Computed values

crystal; method; remark; log10 of an upper bound on the rate constant in cm³ molecule⁻¹ s⁻¹ (100 °C, high-pressure limit); log10 of an upper bound on the rate constant in cm³ molecule⁻¹ s⁻¹ (200 °C, high-pressure limit); log10 of an upper bound on the rate constant in cm³ molecule⁻¹ s⁻¹ (300 °C, high-pressure limit); log10 of an upper bound on the rate constant in cm³ molecule⁻¹ s⁻¹ (400 °C, high-pressure limit)
gas-phase abstraction Ru(MeCp)2 + Cl → Ru(cyclo[C(CH2)CHCHCHCH])(MeCp) + HCl; collision theory for hard spheres 5 Å across; "not checked against measurements; no saddle was found, and the real rate may be far lower"; -9.4; -9.4; -9.3; -9.3